Simulation summary

According to RPBE//r2SCAN+rVV10, the ligand transfer F* + HBr → Br* + HF, which hands Br to a top Ca atom (originally bonded to 7 F) on CaF2(111) (surface unit cell of 1.52 nm²) (remark: not checked against measurements) has an energy of the most strongly bound state found relative to the separated reactants of -0.34 eV and an energy change from the most tightly bound state found to the separated products of 0.33 eV.

At the ωB97M-V//r2SCAN+rVV10 level, the ligand transfer F* + Al(C2H5)3 → C2H5* + AlF(C2H5)2, which hands C2H5 to a top Zr atom (originally bonded to 6 F) on β-ZrF4(-111) (1.80 nm² cell) (remark: not checked against measurements) shows an energy of the most strongly bound state found relative to the separated reactants of -1.65 eV and an energy change from the most tightly bound state found to the separated products of 1.80 eV.

At the ωB97M-V//r2SCAN+rVV10 level, the ligand transfer F* + BCl3 → Cl* + BFCl2, which hands Cl to a top Zn atom (originally bonded to 4 F and 1 O) on surface-fluorinated wurtzite ZnO(10-10), θ(F) = 11.9 nm⁻² (surface unit cell of 1.34 nm²) (remark: not checked against measurements; the surface is metastable, as it has a lower form) shows an energy of the most strongly bound state found relative to the separated reactants of -2.05 eV and an energy change from the most tightly bound state found to the separated products of 0.91 eV.

At the HSE06-D3(BJ)//r2SCAN+rVV10 level, the ligand transfer F* + SiCl2(CH3)2 → Cl* + SiFCl(CH3)2, which hands Cl to a top Sc atom (originally bonded to 5 F) on fivefold site of ScF3(100) (surface unit cell of 1.62 nm²) (remark: not checked against measurements) shows an energy of the most strongly bound state found relative to the separated reactants of -1.53 eV and an energy change from the most tightly bound state found to the separated products of 1.20 eV.